kesterite Cu$_{2}$ZnGeTe$_{4}$, Fe-on-Ge substitution (Fe$_{Ge}$), substituted fraction x = 1/4 by GGA-PBEsol -> energy of substitution 0.8 eV
Ca$_{4}$PdO$_{6}$ (No. 167), La-on-Ca substitution (La$_{Ca}$) (6-fold site), substituted fraction x = 1/16 by r2SCAN meta-GGA (remark: doubtful) -> energy of substitution 0.1 eV
Sc$_{2}$O$_{2}$ClBr, Te-on-Br substitution (Te$_{Br}$) in a sheet, substituted fraction x = 1/4 by r2SCAN meta-GGA -> energy of substitution 2.9 eV
Sc2Ni3Zn (P63/mmc), Ti substituting for Sc, 1 in 12 by MS-PBEl (remark: doubtful: it includes the strain energy of another functional's geometry) -> energy of substitution 0.6 eV
CsCl-type PdCu, Bi-on-Pd substitution (Bi$_{Pd}$), substituted fraction x = 1/16 by SOGGA11 -> energy of substitution -0.1 eV
Ba$_{2}$Cu$_{2}$SSe$_{2}$ (No. 12), Mg-on-Cu substitution (Mg$_{Cu}$), substituted fraction x = 1/8 by PET-OMat-S (machine-learned potential) -> energy of substitution -1.0 eV
α-ditantalum carbide (No. 164), Cd-on-Ta substitution (Cd$_{Ta}$), substituted fraction x = 1/18 by r2SCAN+SOC (remark: doubtful: it includes the strain energy of another functional's geometry) -> energy of substitution 3.8 eV
Pt$_{3}$Ni$_{2}$CuAl$_{6}$ (No. 10), Au-on-Ni substitution (Au$_{Ni}$), substituted fraction x = 1/4 by HSE06 hybrid DFT -> energy of substitution 0.9 eV
Au$_{3}$Ag$_{4}$In$_{5}$ (No. 8), Cd-on-In substitution (Cd$_{In}$) (next to 4 Ag, 2 Au and 3 In), substituted fraction x = 1/15 by r2SCAN meta-GGA -> energy of substitution 0.0 eV
Pt2Si3 (P63/mmc), Ni substituting for Pt, 1 in 16 by GGA-PBEsol -> energy of substitution 0.3 eV
graphite (C) (P63/mmc), Zn substituting for C (site 1 of 2), 1 in 48 by PET-OMat-S (machine-learned potential) (remark: doubtful: it includes the strain energy of another functional's geometry) -> energy of substitution 9.1 eV
SrAu$_{3}$Zn$_{2}$ (No. 191), Al-on-Zn substitution (Al$_{Zn}$), substituted fraction x = 1/12 by PET-MAD-S 1.6 (machine-learned potential) -> energy of substitution -0.2 eV
HfCoPdIn (F-43m), Ni substituting for Pd, 1 in 8 by GGA-PBEsol -> energy of substitution 0.4 eV
Cs4HF3 (Pm-3m), Cl substituting for F, 1 in 12 by DFT-LDA (remark: doubtful: it includes the strain energy of another functional's geometry) -> energy of substitution 1.8 eV
Pd6Cu2B (Fm-3m), Ni substituting for Pd, 1 in 24 by r2SCAN+rVV10 -> energy of substitution 0.5 eV
rock-salt lead(II) selenide (No. 225), Y-on-Pb substitution (Y$_{Pb}$), substituted fraction x = 1/16 by HSE06 hybrid DFT (remark: doubtful) -> energy of substitution -3.0 eV